With r²SCAN+rVV10, we obtain for KTlWSe4 [P21/m] a ΔEf of -0.68 eV/atom. Calculations on orthorhombic Ag5Al [Pmmn] with r2SCAN yield a first-neighbor distance r(Ag–Ag) of 2.82 Å and an Ag–Al nearest-neighbor distance of 2.86 Å. With r2SCAN, we obtain for rhombohedral Ni2PdSn4 [R-3m] a shear modulus of 49.7 GPa, a Young's modulus of 130 GPa, a Poisson's ratio of 0.30, a density of 8.69 g/cc, a hydrostatic bulk modulus of 111 GPa and a universal anisotropic index of 0.36. Calculations on tetragonal NaAg2LuF8 [I422] with r2SCAN yield a magnetization M of 0.00 μB/atom. Calculations on tetragonal ScV2Al4 [I4/mmm] with r2SCAN yield a first-neighbor distance r(V–V) of 2.61 Å, a first-neighbor distance r(Al–Al) of 2.62 Å and a Sc–Al nearest-neighbor distance of 2.81 Å. Calculations on rhombohedral Sr3In2(SeO3)6 [R-3c] with r2SCAN yield a per-atom electron population of the occupied In(5s) states of 0.5, an occupied In 5s band center relative to the valence band maximum of -5.60 eV, a per-atom electron population of the occupied In(5p) states of 0.8, an occupied In 5p band center relative to the valence band maximum of -4.06 eV, a per-atom electron population of the occupied Se(4p) states of 2.1 and an occupied Se 4p band center relative to the valence band maximum of -4.61 eV. Calculations on monoclinic K2NaInBr4 [P2/m] with r²SCAN+rVV10 yield a principal component of the electric field gradient at the sodium site of 0.124 ×10²¹ V/m², a η of the EFG at Na of 0.16, an unsigned quadrupole coupling constant (QCC) of Na of 0.311 MHz, a maximum sodium nuclear quadrupole resonance (NQR) frequency of 0.156 MHz, a principal component of the electric field gradient at the indium site of -1.07 ×10²¹ V/m² and a η of the EFG at In of 0.44. With r2SCAN, we obtain for tetragonal Zr2RhZn [P4/mmm] a ħω_p of 4.41 eV, a vF,rms of 4.61 ×10⁵ m/s, an interconnect figure of merit ρλ of 12.1 ×10⁻¹⁶ Ω m², a minimum plasma frequency of 4.15 eV, a plasma frequency along the direction where it is highest of 4.54 eV and a ρλ along the most favorable axis of 12.0 ×10⁻¹⁶ Ω m². Calculations on monoclinic Zr2Mo3Ge4 [P21/c] with r2SCAN yield a per-atom electron population of the occupied Ge(4p) states of 2.8 and a centroid of the occupied Ge 4p PDOS (EF = 0) of -4.07 eV. With r2SCAN, we obtain for tetragonal Ni6IrPt [P4/mmm] a computed energy gap including spin-orbit interaction of 0.00 eV. Calculations on monoclinic Ba2GeAsN [P21/m] with r²SCAN+rVV10 yield a ΔEf of -0.93 eV/atom. Calculations on BaNiAgP [P4/nmm] with r2SCAN yield an interband imaginary permittivity ε″ at 0.5 eV of 48, an interband imaginary permittivity ε″ at 0.75 eV of 28, an interband imaginary permittivity ε″ at 1 eV of 16, an interband imaginary permittivity ε″ at 1.25 eV of 11, an interband imaginary permittivity ε″ at 1.5 eV of 10 and an interband imaginary permittivity ε″ at 2 eV of 8.5.